Task: estimate the SevenNet-l3i5 (machine-learned potential) result for rhombohedral SnSrF4 in R-3m.
Answer: lowest optical phonon at the zone centre (negative if imaginary) -63.86 cm⁻¹

Task: estimate the PW91 result for rock-salt TiN in Fm-3m (+2% uniaxial strain along [001], other dimensions held).
Answer: lowest optical phonon at the zone centre (negative if imaginary) 446.2 cm⁻¹

Q: What does PET-OMat-S (machine-learned potential) give for hcp Ag in P63/mmc (-1% biaxial strain in the (0001) plane)?
A: The lowest optical phonon at the zone centre (negative if imaginary) is 65.32 cm⁻¹.

Task: estimate the MACE-MPA-0+D3(BJ) (machine-learned potential) result for 2H-tungsten diselenide (-0.8% uniaxial deformation along [1-100]).
Answer: lowest optical phonon at the zone centre (negative if imaginary) 22.84 cm⁻¹

Task: estimate the SevenNet-0 (machine-learned potential) result for triclinic Ir2CrMnLaAs12 in P-1.
Answer: lowest optical phonon at the zone centre (negative if imaginary) 42.30 cm⁻¹

Task: estimate the SevenNet-l3i5+D3(BJ) (machine-learned potential) result for rhombohedral YInO3 (yttrium indium oxide) in R32.
Answer: lowest optical phonon at the zone centre (negative if imaginary) 129.0 cm⁻¹

Q: What does SevenNet-0 (machine-learned potential) give for trigonal TiSiC2 in P3m1?
A: The lowest optical phonon at the zone centre (negative if imaginary) is 78.13 cm⁻¹.

Task: estimate the MACE-MPA-0 (machine-learned potential) result for trigonal Hf2GeSiO8 in P3m1.
Answer: lowest optical phonon at the zone centre (negative if imaginary) -190.3 cm⁻¹

Q: What does MACE-MPA-0 (machine-learned potential) give for orthorhombic SnTi2O in Cmmm?
A: The lowest optical phonon at the zone centre (negative if imaginary) is 23.26 cm⁻¹.

Task: estimate the PET-OMat-S (machine-learned potential) result for hexagonal CrWO6 in P6/mmm.
Answer: lowest optical phonon at the zone centre (negative if imaginary) -324.6 cm⁻¹

Task: estimate the r2SCAN result for MoSi2-type Au2Al in I4/mmm (-3% uniaxial strain along [001]).
Answer: lowest optical phonon at the zone centre (negative if imaginary) 94.68 cm⁻¹

Task: estimate the PBE+D3(BJ) result for tetragonal CuLiBr2 in P-4m2 (-1.5% isotropic strain within the (001) plane).
Answer: lowest optical phonon at the zone centre (negative if imaginary) 80.94 cm⁻¹, mean electronic relative permittivity 4.047 and long-wavelength refractive index (mean over directions) 2.012

Q: What does PET-OMat-S (machine-learned potential) give for trigonal TaSi3C4 in P3m1?
A: The lowest optical phonon at the zone centre (negative if imaginary) is 90.95 cm⁻¹.

Task: estimate the PBEsol result for rhombohedral ordered Ga0.5Al0.5P in R3m (cell parameters taken from GaAlAs2).
Answer: lowest optical phonon at the zone centre (negative if imaginary) 73.59 cm⁻¹

Task: estimate the SevenNet-l3i5 (machine-learned potential) result for SrPbHf2O6 in Fm-3m.
Answer: lowest optical phonon at the zone centre (negative if imaginary) -151.2 cm⁻¹

Q: What does PBEsol give for tetragonal ZnLa2SiO6 in P4/mmm?
A: The lowest optical phonon at the zone centre (negative if imaginary) is -121.7 cm⁻¹.

Task: estimate the PET-MAD-S 1.6 (machine-learned potential) result for rhombohedral TaHfCSi in R3m.
Answer: lowest optical phonon at the zone centre (negative if imaginary) 114.0 cm⁻¹

Task: estimate the GFN1-xTB (tight binding) result for beta-tin silicon (+3% uniaxial deformation along [110]).
Answer: lowest optical phonon at the zone centre (negative if imaginary) 123.8 cm⁻¹

Task: estimate the PET-OMAD-S (machine-learned potential) result for cubic WS3 (tungsten trisulphide) in Pm-3m (+2.4% equibiaxial strain in (111), other strain components zero).
Answer: lowest optical phonon at the zone centre (negative if imaginary) -60.17 cm⁻¹

Q: What does PET-MAD-S 1.6 (machine-learned potential) give for Cd4Mg3SeTe6 in R3m?
A: The lowest optical phonon at the zone centre (negative if imaginary) is 15.89 cm⁻¹.

Q: What does MACE-MPA-0 (machine-learned potential) give for orthorhombic GaIn5N6 in Pmm2?
A: The lowest optical phonon at the zone centre (negative if imaginary) is 62.97 cm⁻¹.

Q: What does EAM (force field) give for h-Al2Ti (+1% uniaxial deformation along [010])?
A: The lowest optical phonon at the zone centre (negative if imaginary) is 197.9 cm⁻¹.

Q: What does PBEsol give for pyrite-type OsS2 in Pa-3?
A: The lowest optical phonon at the zone centre (negative if imaginary) is 142.2 cm⁻¹.

Q: What does SevenNet-l3i5 (machine-learned potential) give for orthorhombic MoTiN2 in Pmm2?
A: The lowest optical phonon at the zone centre (negative if imaginary) is 109.8 cm⁻¹.